Calculations on the (0001) surface of Ti3TaAl2 in P-3m1 (ending in half a plane of Ti over Al) with DFT (r2SCAN) yield a surface energy of 2.27 J/m².
Calculations on F on Te's site in LaBi3Te6 in P21/m (site 2e at 0.97 0.25 0.11) with r2SCAN+rVV10 with HSE06 band edges yield a transition level above valence band (+1/-1) of 0.81 eV and a transition level below conduction band (+1/-1) of 0.32 eV.
Calculations on a F-on-O substitution in hafnon (HfSiO₄) with hybrid DFT (HSE06) (remark: the host may rearrange around F_O(-1)) yield a metastable transition level above valence band (0/-1) of 4.73 eV and a metastable transition level below conduction band (0/-1) of 2.51 eV.
With r2SCAN+U, we obtain for the (021) face of β-RbMnCl₃·2H₂O (terminated by Cl₀.₅H (out of ClH), with a half-occupied layer of RbMnClH₂O₂, 0.5 Cl (out of ClH) and ClH beneath, from the bulk band edges) an electron affinity of 1.70 eV.
Calculations on Sc on the Te site in Sc₂TeO₆ in P4₂/mnm, #136 (in the growth regime where the defect forms most readily) with r2SCAN with HSE06 band edges yield a formation energy with Fermi level at valence band top (charge 0) of 6.95 eV, a formation energy with Fermi level at valence band top (charge -2) of 8.17 eV and a formation energy with Fermi level at valence band top (charge -3) of 9.56 eV.
Calculations on a vacant K site in K₆Si₂O₇ in P2₁/c, #14 (on the 4e position, fractional coordinates 0.47, 0.15, 0.09) with r2SCAN with HSE06 band edges (remark: further charges may be stable) yield a transition level above valence band (0/-1) of 1.57 eV and a transition level below conduction band (0/-1) of 3.68 eV.
Calculations on the S self-interstitial in sodalite-type Mg₄P₆N₁₂S (in the growth regime where the defect forms most readily) with r2SCAN with HSE06 band edges yield a formation energy with Fermi level at valence band top (charge -2) of 11.65 eV.
With r2SCAN+U, we obtain for a random solid solution of GdVₓAl₁₋ₓO₃ (x = 0.25) in Pnma, #62 an energy of formation of -3.55 eV per atom.
Calculations on the (001) face of Sr₆Bi₂AsP in P2₁/c, #14 (terminated by a half-occupied layer of Sr₂Bi₂, with 2 Sr beneath, from the bulk band edges) with hybrid DFT (HSE06) yield an electron affinity of 2.79 eV.
Calculations on the (102) surface of Cu4CdZnSn2S8 in P-42m (ending in half a plane of S over Cu2CdSnS4, from the bulk band edges) with DFT (r2SCAN) yield an electron affinity of 5.13 eV.
Calculations on the (0001) face of hafnium sulfide (Hf₂S) in P3̄m1, #164 (terminated by a half-occupied layer of S, with Hf beneath) with DFT (r2SCAN) yield a tensile surface stress averaged over directions of 2.6 N/m.
Calculations on the (101̄0) face of magnesium zinc manganese fluoride (MgZnMnF₆) in P3̄1c, #163 (terminated by ZnF₂ (out of MgZnF₄), with MgF₂ (out of MgZnF₄) and Mn₂F₄ beneath, from the bulk band edges) with hybrid DFT (HSE06) yield an electron affinity of 1.88 eV.